When a H interstitial defect in monoclinic arsenic triselenide (C2/m) is calculated with HSE06 (remark: a lower state may be missing; this method missed its lab check), the transition level (+1/−1) above Ev is 0.74 eV and the transition level (+1/−1) below Ec is 0.29 eV. We ran ωB97X-D3(BJ) on the gas-phase ligand exchange Si(CH3)3(N(CH3)2) + BH3 → SiH(CH3)3 + BH2N(CH3)2 and found that its activation entropy at 298 K and 1 bar relative to the separated reactants on the singlet surface is -174.5 J/(mol K) and its ZPVE term in the enthalpy barrier for the singlet channel with respect to infinitely separated reactants is 19.8 kJ/mol. We ran HSE06 on a Si atom (bonded to 3 O at 1.63 to 1.64 Å and 1 Si at 2.55 Å; 1.4 Å from the defect's centre; 4.5 Å into the amorphous SiO2 from the interface) at an O vacancy (charge 0; 5.5 Å into the amorphous SiO2 from the interface) in a stack of (110)Si/SiO2 structure (remark: one small model of the interface) and found that its IAO-derived net atomic charge q(Si) in the ground state is 1.38 e. We ran BEEF-vdW on rescaled rev-vdW-DF2 geometries on the MnP-type RhSi(011) slab with one Al-for-Si substitution 1.4 Å from its Si-terminated surface (unit cell with b < a < c) (remark: the same calculation in rev-vdW-DF2 missed its lab check on pure metals) and found that its substitutional energy of Al at the Si site (μ_Al and μ_Si from the pure solids) is 0.33 eV and its segregation energy relative to the equivalent site 4.2 Å below the surface (negative if this site is favored) is 0.13 eV.